- Ti8Co3Ag (space group P4/mmm): r2SCAN net magnetic moment μ 0.1 μB per atom
- URhSn5 (space group P4/mmm): LDA net magnetic moment μ 0.3 μB per atom
- GdAgOSe (space group P4/nmm): DSH net magnetic moment μ 1.7 μB per atom
- Ti3VO8 (space group Pm): HSE06 net magnetic moment μ 0.1 μB per atom